{"formula": "orthorhombic Sc₆Ag₅Bi", "sg": "Immm", "case": "neutral V(Sc) defect (next to 7 Ag, 1 Bi and 6 Sc), 24-atom supercell", "xc": "DFT (PBEsol)", "remark": "doubtful: it relaxed to a cell whose proportions differ from the given one's by over 8%", "density of states within about 0.4 eV of the Fermi energy [states/eV per atom]": 0.890}
{"formula": "Ca2Pt3NiSi4", "sg": "P-4m2", "xc": "HSE06 hybrid DFT", "density of states within about 0.4 eV of the Fermi energy [states/eV per atom]": 0.361}
{"formula": "hexagonal TiNbGaC", "sg": "P6̄m2", "case": "neutral Ti(Nb) defect, 32-atom supercell", "xc": "SG4", "density of states within about 0.4 eV of the Fermi energy [states/eV per atom]": 0.335}
{"formula": "UPt5", "sg": "F-43m", "case": "Au substituting for Pt (6-fold site), 20% Au", "xc": "PBEsol+SOC", "density of states within about 0.4 eV of the Fermi energy [states/eV per atom]": 1.254, "cell spin magnetic moment [Bohr magnetons]": 0.869, "maximum local spin moment [Bohr magnetons]": 0.958, "magnitude of the largest atomic orbital magnetic moment [Bohr magnetons]": 1.536}
{"formula": "orthorhombic Ti₃Mo₁₃", "sg": "Amm2", "xc": "DFT (PBEsol)", "density of states within about 0.4 eV of the Fermi energy [states/eV per atom]": 0.613}
{"formula": "cubic Nb₃Bi", "sg": "Pm3̄n", "case": "Sn(Bi) defect, 1 in every 8 substituted", "xc": "r2SCAN meta-GGA", "density of states within about 0.4 eV of the Fermi energy [states/eV per atom]": 0.728}
{"formula": "monoclinic TaSi₇C₈", "sg": "Cm", "case": "neutral V(Si) defect (site 6 of 7), 32-atom supercell", "xc": "WC", "density of states within about 0.4 eV of the Fermi energy [states/eV per atom]": 0.163}
{"formula": "trigonal TiPt₄Se₁₀", "sg": "P3̄m1", "xc": "r2SCAN+D3(BJ)", "density of states within about 0.4 eV of the Fermi energy [states/eV per atom]": 0.220}